DFT results

When Mg on Hf's site in a stack of amorphous HfO2 between TiN(001) electrodes with 5.2 more O per nm² (3.1 Å from the electrode's outer plane at interface 1, in the amorphous HfO2, at a site bonded to 1 N + 7 O, 8.6×10¹³ per cm²) is calculated with LAK (remark: one site in one model), the Bader electron transfer from the defect to the electrode is -0.73 and the Bader charge of the Mg atom is 1.76 e.

We ran LAK on C_O in orthorhombic Hf<sub>0.5</sub>Zr<sub>0.5</sub>O<sub>2</sub> between TiN(111) electrodes with 5.6 extra O per nm² (1.4 Å from the outermost atomic plane of the electrode at interface 2, coordinated by 3 Ti and 1 Zr, 6.3×10¹³ cm⁻²) (remark: one site in one model) and found that its Bader electron transfer from the defect to the electrode is -0.60 and its Bader charge of the C atom is -2.01 e.